{"formula": "inverse perovskite Ca₃SnO", "xc": "r2SCAN", "mean linear expansion coefficient α at 1000 K [ppm/K]": 15.9}
{"formula": "Ruddlesden-Popper Ba₂ZrO₄", "xc": "r2SCAN", "mean linear expansion coefficient α at 1000 K [ppm/K]": 11.4, "mean linear expansion coefficient α at 1300 K [ppm/K]": 11.5}
{"formula": "tetragonal PbTiO3", "sg": "P4mm", "xc": "r2SCAN", "mean linear expansion coefficient α at 1000 K [ppm/K]": 6.6, "mean linear expansion coefficient α at 1300 K [ppm/K]": 6.6}
{"formula": "orthorhombic HoNiC₂", "sg": "Amm2", "xc": "r2SCAN", "mean linear expansion coefficient α at 100 K [ppm/K]": 4.0, "mean linear expansion coefficient α at 200 K [ppm/K]": 6.5, "mean linear expansion coefficient α at 300 K [ppm/K]": 7.8, "mean linear expansion coefficient α at 400 K [ppm/K]": 8.4, "mean linear expansion coefficient α at 500 K [ppm/K]": 8.8, "mean linear expansion coefficient α at 700 K [ppm/K]": 9.1}